[PBE0-D3(BJ) on r²SCAN+rVV10 geometries] amorphous Si28B6P4O75 (BPSG, 3 B : 2 P : 14 Si), reaction Si-O + HF → Si-F + H-O of one molecule with one Si-O bond, for cleavage of one 1.63 Å bond selected for a low transition-state energy, where the attacked Si has 4 O neighbors and the departing O has 2 Si neighbors, with an Si–O–Si angle of 126° (remark: not checked against measurements; the glass is a bond-switching model): energy of the molecule beside the bond before it reacts (relative to the free gas and the empty glass) = -0.17 eV